Task: estimate the DFT-r2SCAN result for Au substituting for Rh in TaNbMoRh (F-43m) (1 in 8).
Answer: lattice constant a 6.397 Å, ⟨dNN⟩ (dopant site, 8-fold coordination) 2.813 Å and ΔV/V (per-atom volumes) 0.744 %

Q: What does DFT-HSE06 give for Sc3PdO (Cmcm)?
A: The calculated bandgap energy is 0.00 eV.

Q: What does r²SCAN+rVV10 give for a (010)-oriented SrW2O6 surface (C2/m) (17.6 Å film)?
A: The electron affinity χ is 4.62 eV.

Task: estimate the DFT-PBEsol result for a (001)-oriented FrGaS2 surface (C2/c) (10.9 Å film).
Answer: electron affinity χ 2.72 eV

Task: estimate the DFT-HSE06 result for neutral H at an interstitial site in Sn2Si3 (Cm) (30-atom cell, Si-rich) (remark: doubtful: it includes the strain energy of another functional's geometry).
Answer: formation enthalpy 1.38 eV

Task: estimate the WC result for Sr substituting for Ti in TiS2 (I41/amd) (1 in 8).
Answer: largest local spin magnetic moment μ_spin 0.000 μB

Task: estimate the PET-MAD-S 1.6 (machine-learned potential) result for ScCu2Ag3 (Imm2).
Answer: mean atomic volume 16.2 A^3/atom

Task: estimate the optB86b-vdW result for the (001) surface of TiCoAl (Cmcm) (8.0 Å film).
Answer: density of states within about 0.2 eV of the Fermi energy 0.880 states/eV per atom

Q: What does r²SCAN+rVV10 give for a sheet of GeSSe (P21/c) (2 layers)?
A: The calculated bandgap energy is 2.40 eV.

Task: estimate the DFT-HSE06 result for a thin film exposing the (100) face of LaIrAl3 (about 9 Å thick, with Ga for the outermost Al) (remark: doubtful).
Answer: density of states within about 0.2 eV of the Fermi energy 0.475 states/eV per atom

Q: What does DFT-HSE06 give for a neutral P vacancy defect (next to 4 Ga) in InGa3P2As2 (Amm2) (32-atom cell) (remark: doubtful)?
A: The calculated max. energy gap near EF is 0.603 eV.

Q: What does DFT-r2SCAN give for a neutral In vacancy (site 6 of 6) in In9Ga2Sn (Pmmm) (24-atom cell, from the pure elements)?
A: The formation enthalpy is 0.02 eV.

Q: What does DD-PBE0 give for neutral antisite Al on the As sublattice (site 5 of 5) in GaAl5PAs5 (Pmm2) (24-atom cell) (remark: doubtful: a hybrid seldom loses a moment, so this one has probably kept a false state from its start)?
A: The calculated max. energy gap near EF is 0.577 eV, the calculated energy gap between occupied and unoccupied states is 0.000 eV, the net spin magnetic moment per cell is 0.000 μB and the largest local spin magnetic moment μ_spin is 0.000 μB.

Q: What does DFT (LDA) give for a (100)-oriented Zr2N2O surface (I4/mmm) (8.0 Å film)?
A: The electron affinity χ is 2.91 eV.

Q: What does HISS give for a (11-20)-oriented Ba4SSe3 surface (R-3m) (11.5 Å film)?
A: The calculated smallest valence-to-conduction band gap at the same k-point is 2.692 eV.

Q: What does PET-OMat-S (machine-learned potential) give for the (100) surface of Sr2CuCrO3S (P4/nmm) (5.8 Å film)?
A: The surface energy γ is 0.83 J m⁻².

Q: What does DFT-PBEsol give for neutral antisite Rh on the Ga sublattice (5-fold site) in LaRhGa3 (I4mm) (25-atom cell, from the pure elements)?
A: The formation enthalpy is 0.04 eV.

Task: estimate the PBEsol+DMFT result for Bi on the Te site (site 2 of 4) in Mo3VTe8 (Pmm2) (1 in 16).
Answer: maximum long-time d-shell magnetic moment in the paramagnetic phase 0.564 μB and largest instantaneous d-shell moment m_inst 1.995 μB

Task: estimate the DFT-PBEsol result for CdHgZn2Te3Se (Pm).
Answer: ΔEf -0.35 eV/atom

Task: estimate the rVV10 result for Sc on the W site (site 1 of 3) in W3MoS5Te3 (P3m1) (1 in 9).
Answer: calculated energy gap between occupied and unoccupied states 0.000 eV

Q: What does DFT-HSE06 give for a (110)-oriented MgAg2Zn surface (Fm-3m) (4.5 Å film)?
A: The calculated bandgap energy is 0.00 eV.

Q: What does RS-DDH give for N on the O site (site 1 of 3) in USeO5 (P21/m) (1 in 20)?
A: The calculated max. energy gap near EF is 3.626 eV, the calculated energy gap between occupied and unoccupied states is 3.626 eV, the net spin magnetic moment per cell is 1 μB and the largest local spin magnetic moment μ_spin is 0.605 μB.

Q: What does vdW-DF give for InFeB2O6 (R-3) (remark: not the ground state)?
A: The largest local spin magnetic moment μ_spin is 4.095 μB.

Task: estimate the DFT-r2SCAN result for a (11-20)-oriented Mg4PtSi2 surface (R-3m) (11.0 Å film).
Answer: surface energy γ 0.98 J m⁻²